Computed values

DFT-r2SCAN gives a (210) slab of zirconium nitride (Fm-3m, #225) (Zr site 1.89 Å under the highest surface atom, optimized 1×1 slab, 15.4 Å thick, cut between layers with spacing d = 1.03 Å, Zr + N termination at both top and bottom) (remark: r2SCAN probably overstates the clean faces' magnetism) an outward displacement from the ideal bulk position of 0.12 Å, a lateral atomic relaxation from the bulk-truncated position of 0.11 Å, a QTAIM atomic charge of 1.99 e and a shortest Zr-N interatomic distance of 2.224 Å.
HSE06 + transition-state theory with r²SCAN prefactors predicts that H interstitial in amorphous In-Zn-O (In:Zn = 1:2) (mean over samples) (remark: a learned potential made the glass; the activation energy is too high, to judge by measurements) has a log10 of the defect diffusion coefficient in cm²/s at 100 °C, with the Fermi level at the CBM and trapping at charge -1 of -17.0, a log10 of the defect diffusion coefficient in cm²/s at 200 °C, with the Fermi level at the CBM and trapping at charge -1 of -13.7, a log10 of the defect diffusion coefficient in cm²/s at 300 °C, with the Fermi level at the CBM and trapping at charge -1 of -11.5 and a log10 of the defect diffusion coefficient in cm²/s at 400 °C, with the Fermi level at the CBM and trapping at charge -1 of -10.0.
rev-vdW-DF2 predicts that the reaction Ru(EtCp)(dmpd)* → Ru(EtCp)* + dmpd* on Ru(10-15) precovered with 1.2 (EtCp) per nm² (1.69 nm² cell, dmpd: 2,4-dimethylpentadienyl) (remark: this method missed its lab check on clean surfaces' barriers) has a transition-state energy relative to the adsorbed reactant of 0.08 eV and a saddle-point energy with respect to the gaseous reactant of -3.69 eV.
r²SCAN+rVV10 predicts that the etch step (*N)2SiF2 + HCl(g) → (*N)SiClF2 + *NH (HCl breaking the Si-N back bond; once the site has reacted with 1 HF) on amorphous Si3N4 slab bearing 4.3 NH2 and 4.3 NH per square nanometer of surface (Si site with initial bond lengths Si-F 1.59, 1.60 Å and Si-N 1.71, 1.73 Å, breaking the 1.71 Å bond, 1.16 nm² cell) (remark: not checked against measurements; one patch of a glass that a learned potential made; one site of one small amorphous model; the surface is metastable, as it has a lower form) has a net energy change from non-interacting reactants to product at the preferred site among those tested of -0.95 eV.
r²SCAN with semicore states gives an In atom (bonded to 5 O at 2.06 to 2.28 Å) in amorphous In-Ga-Zn oxide (In:Ga:Zn = 5:1:6) (defect-free, quenched sample 5) (remark: such values missed their lab check, which had only other elements; a learned potential made the glass) a ¹¹⁵In NMR quadrupolar coupling parameter C_Q of 212 MHz.
DFT-r2SCAN gives an O atom (bonded to 1 Ga and 2 Zn; 3.16 Å from the defect) at an O vacancy (charge +2; the missing O was bonded to 2 In and 2 Zn; nearest metals Zn at 2.2 Å, Zn at 2.2 Å, Ga at 2.7 Å, In at 2.8 Å and In at 2.9 Å) in amorphous indium gallium zinc oxide with an atomic ratio of In:Ga:Zn = 1:1:4 (remark: such values missed their lab check; a learned potential made the glass) a NQCC C_Q for ¹⁷O of 5.25 MHz and a η (EFG) of 0.32.
DD-PBE0 on HSE06 geometries predicts that Si-site Sc in 3C-silicon carbide (F-43m, #216) (3C polytype, charge 0, spin 1/2, about C3v symmetry, nucleus: Si with 4 C at 1.84 to 1.90 Å, 3.86 Å from the atom with the most spin, mean of 6 alike) (remark: the isotropic part lacks core polarization) has an isotropic part of the ²⁹Si hyperfine tensor of 0.88 MHz and a ²⁹Si anisotropic hyperfine parameter b (with A∥ = a + 2b) of -0.24 MHz.
DFT-HSE06 predicts that C on N's site next to Si on B's site in BN (F-43m) (charge +1, spin 1/2, about C3v symmetry, nucleus: B with 4 N at 1.56 Å, 2.83 Å from the atom with the most spin, mean of 3 alike) (remark: probably depends on the cell's size; in a test radical the isotropic part was over 25% off the all-electron value) has an isotropic component of the boron-11 hyperfine interaction of -5.09 MHz and a dipolar hyperfine coupling T of ¹¹B (A∥ = a_iso + 2T) of 0.40 MHz.
r²SCAN+rVV10 predicts that one He atom in vitreous Hf2Si2O5N2 (at one cell's bottleneck, in a ring of 2 Hf, 2 Si, 1 N and 3 O atoms, centred 1.87 Å from the nearest atom of the undisturbed glass, closest contact He to O 2.06 Å) (remark: a learned potential made the glass) has a jump distance of 5.9 Å, a maximum host-atom displacement between the endpoints of the migration step of 0.1 Å, a saddle-point energy of that single hop relative to its higher-energy endpoint (lower-precision settings) of 1.10 eV and an ETS − E(deeper site) for that single hop at coarser settings of 1.42 eV.
r²SCAN+rVV10 gives the band of the symmetric Si-O stretch of OH bonded to Si (one mode per cell) at the reacting site before the step O-H* + (O)2Hf(C5H5)(NMe2)* → (O)3Hf(C5H5)* + HNMe2 (earlier: HfCp(NMe2)3 binds at O-H and loses NMe2 as HNMe2, then the grafted group loses NMe2 as HNMe2 to another O-H) on amorphous SiO2 with 4.1 OH/nm² (cell covering 1.5 square nanometres) (remark: not checked against measurements; one small patch, and a learned potential made the glass) an integrated IR absorption intensity per cell, polarised along the surface normal of 46 km/mol.
LAK with a full core hole on r²SCAN geometries predicts that an O atom (neighbours Ga at 1.83 Å (which has 4 O), Zn at 1.88 Å (3 O), Zn at 1.90 Å (3 O); 3.28 Å from the defect) at an O vacancy (charge 0; the missing O was bonded to 1 In and 2 Zn; nearest metals In at 1.7 Å, Zn at 1.7 Å, Zn at 2.9 Å, Ga at 3.1 Å and Ga at 3.3 Å) in underdense amorphous InGaZnO4 of density 5.24 g/cm³ (broadened by 1 eV, energy scale aligned to the experimental peak of ZnO) (remark: not checked against measurements; a learned potential made the glass) has a σ_peak (O K-edge absorption, 1st of 2 peaks) of 1.24 Mb and an O K-edge absorption cross section at the 2nd of 2 peaks of 0.89 Mb.
DFT-r2SCAN gives a pair made of Al-site Ga and a H interstitial defect in theta-alumina (charge +1, C1 symmetry, local vibrational mode: the 3rd highest of 3, a bend or wag of H across its bonds to O and O) a change in harmonic wavenumber upon deuteration at the defect's H site of -386.3 cm-1 and a ratio of harmonic wavenumbers before and after replacing the H atom in the defect with deuterium of 1.372.
DFT-HSE06 gives Sr on Al's site in wurtzite AlN (P63mc) (net spin 1 μB at charge 0 and 0 μB at charge -1) (remark: such energies were too low in their lab check) a vertical transition energy for radiative electron capture, initial charge state 0 of 3.45 eV, a vertical photoionisation energy for electron release from charge state -1 of 5.02 eV, a vertical emission energy for radiative hole capture at charge state -1 of 0.58 eV and a Franck-Condon photoionization energy for hole release from charge 0 of 2.15 eV.
r²SCAN with semicore states gives an In atom (bonded to 6 O at 2.07 to 2.34 Å) in amorphous indium gallium zinc oxide with an atomic ratio of In:Ga:Zn = 3:1:1 (pristine, quenched model 6) (remark: such values missed their lab check, which had only other elements; a learned potential made the glass) a ¹¹⁵In NMR quadrupolar coupling parameter C_Q of -256 MHz.
DFT-r2SCAN gives a Zn atom (bonded to 4 O; 3.82 Å from the defect) at an O vacancy (charge 0; the missing O was bonded to 3 Ga; nearest metals Ga at 1.4 Å, Ga at 1.6 Å, Ga at 2.0 Å, Zn at 3.4 Å and Ga at 3.5 Å) in amorphous Ga-Zn oxide (Ga:Zn = 2:1) (remark: such values missed their lab check; a learned potential made the glass) a ⁶⁷Zn C_Q of -32.2 MHz and a η (EFG) of 0.47.
r²SCAN+rVV10 predicts that a shorted KNbO3-based FeCAP (P4mm phase, (001) orientation) with V(001) electrodes (16 cation planes thick, ending in NbO2 below and KO above, bcc V strained to fit the film, abrupt single-domain model, polarized away from the top interface) (remark: not checked against measurements; the electrode is strained by up to 5.8%; carriers spilled into the film in r2SCAN+rVV10, so barriers and fields reflect a pinned band edge, not the interface) has a Pz(E = 0) of the mid-film structure of 38.6 μC/cm².
binary-encounter-Bethe (BEB) theory on G0W0 levels//ωB97X-D3(BJ) predicts that gaseous Al(SiH3) (name: (silyl)aluminium) (remark: not checked against measurements) has a rate coefficient for ionization by electron impact (Maxwell–Boltzmann distribution, k_BT_e = 2 eV) of 1.1e-15 m³/s, a rate coefficient for ionization by electron impact (Maxwell–Boltzmann distribution, k_BT_e = 3 eV) of 5.7e-15 m³/s, a rate coefficient for ionization by electron impact (Maxwell–Boltzmann distribution, k_BT_e = 5 eV) of 2.6e-14 m³/s and a rate coefficient for ionization by electron impact (Maxwell–Boltzmann distribution, k_BT_e = 10 eV) of 9.7e-14 m³/s.
HSE06-D3(BJ)//r²SCAN+rVV10 predicts that the reaction OH* + N2H4 → NHNH2* + H2O (surface group's replacement) on hydroxylated monoclinic HfO2 (-111) with terminal and bridging OH densities of 2.3 and 2.3 nm⁻² respectively (calculated in a cell of 1.31 square nanometers) (remark: not checked against measurements) has an adsorption energy E_ads of the reactant (negative = exothermic) of -1.72 eV, a ΔE_rxn (separated reactants → separated products) of -0.20 eV, a pre-desorption reaction energy E_rxn (vs. separated reactants) of -0.90 eV and a gaseous product desorption energy of 0.71 eV.
r²SCAN ΔSCF on r²SCAN+rVV10 geometries predicts that a Cl atom (in Cl3Ta; bonded to Ta; accepting an H bond from N; Cl-Ta 2.51 Å) of the adsorbed product of the step N-TaCl4* + H → N-TaCl3* + HCl (earlier: TaCl5 binds at N-H and loses Cl as HCl) on θ-TaN(0001), with a full layer of NH in the places of the next N (adsorbed at an areal density of 1.12/nm²) (remark: its lab check passed, but had no case like this; an idealized termination; the program warned about the relaxation's electronic state; the slab is probably too thin, so it may be 0.4 eV off; the product may have lower forms) has a Cl 2p3/2 core-level binding energy relative to EF (calibrated against one experimental peak) of 197.39 eV.
r²SCAN on HSE06 geometries predicts that a pair made of Zr-site La and Hf-site W in ordered Hf0.5Zr0.5O2 (Pc, #7) (polar orthorhombic phase, Hf and Zr in alternate (001) planes, charge -2, spin 3/2, about C1 symmetry, nucleus: O with 1 Hf at 2.05 Å, 1 W at 2.11 Å, 1 Zr at 2.18 Å and 1 La at 2.83 Å, 2.11 Å from the atom with the most spin) has a net spin within the atom's Voronoi cell of 0.113 electrons.
r²SCAN on HSE06 geometries gives a pair made of N-site As and Ga-site Fe in hexagonal gallium nitride (charge 0, spin 5/2, about C3v symmetry, nucleus: As with 3 Ga at 2.27 Å and 1 Fe at 2.30 Å, part of the defect, 2.3 Å from the atom with the most spin) a quadrupole coupling constant e²qQ/h of ⁷⁵As of 6.09 MHz and a net spin within the atom's Voronoi cell of 0.189 electrons.
LAK on r²SCAN geometries gives an O atom (bonded to 3 In and 1 Zn; 3.38 Å from the defect) at interstitial H (charge -1; as H on metal; nearest metals Ga at 1.6 Å, In at 2.0 Å, In at 3.1 Å, In at 3.3 Å and In at 3.4 Å) in amorphous indium gallium zinc oxide with an atomic ratio of In:Ga:Zn = 4:1:1 (remark: such values missed their lab check; a learned potential made the glass; usually not the lowest form at this charge; includes a lasting rearrangement of the glass) a NQCC C_Q for ¹⁷O of -2.22 MHz.
transition-state theory with Eckart tunneling on PW6B95-D3(BJ)//ωB97X-D3(BJ) predicts that the abstraction VOCl3(g) + CH3(g) → VOCl2(g) + CH3Cl(g) (remark: not checked against measurements) has a log10(k∞/cm³ molecule⁻¹ s⁻¹) at 100 °C of -12.6, a log10(k∞/cm³ molecule⁻¹ s⁻¹) at 200 °C of -12.5, a log10(k∞/cm³ molecule⁻¹ s⁻¹) at 300 °C of -12.4 and a log10(k∞/cm³ molecule⁻¹ s⁻¹) at 400 °C of -12.3.
binary-encounter-Bethe (BEB) theory on G0W0 levels//ωB97X-D3(BJ) predicts that gaseous MeOH (name: methanol) (remark: not checked against measurements) has a 100 eV total electron ionisation (EI) cross-section of 5.10 Å², a 200 eV total electron ionisation (EI) cross-section of 4.22 Å², a 500 eV total electron ionisation (EI) cross-section of 2.56 Å² and a 1000 eV total electron ionisation (EI) cross-section of 1.57 Å².